PbHfO3/LaSc0.25Lu0.75O3 on La0.5Y0.5In0.75Lu0.25O3(001)
functional: a dielectric-dependent hybrid + spin-orbit coupling
VBO (PbHfO3 − LaSc0.25Lu0.75O3): 0.360 eV
calculated bandgap of PbHfO3: 3.582 eV
calculated bandgap of LaSc0.25Lu0.75O3: 6.317 eV